Computed values

Ti2CN (I41/amd), point defect Cl_i, another low site, Cl takes a site of N and pushes that atom out, Cl next to 6 Ti and 7 C and 4 N, one N atom moved from its own site to a site of C, host C displaced off the lattice sites, 0.03 Å from the nearest ideal N site by r2SCAN → minimum Cl-Ti distance 2.37 Å, minimum Cl-C distance 2.61 Å, minimum Cl-N distance 3.01 Å, d(Cl–nearest vacant C site) 3.0 Å